Computed values

* α-Al2O3 (R-3c), C on Al's site next to interstitial H, charge +1, spin 1/2, about C1 symmetry, nucleus: Al with 6 O at 1.76 to 2.17 Å, 3.14 Å from the atom with the most spin: HSE06 (remark: this charge is never the stable one; the isotropic part lacks core polarization) isotropic ²⁷Al hyperfine coupling a 13.6 MHz, axial ²⁷Al hyperfine coupling b (A∥ = a + 2b) 1.42 MHz
* aluminum nitride (AlN), N_Al, charge +3, spin 1/2, about Cs symmetry, nucleus: Al with 4 N at 1.88 to 1.91 Å, 3.37 Å from the atom with the most spin: HSE06 (remark: the isotropic part lacks core polarization) isotropic ²⁷Al hyperfine coupling a 0.70 MHz, axial ²⁷Al hyperfine coupling b (A∥ = a + 2b) 0.60 MHz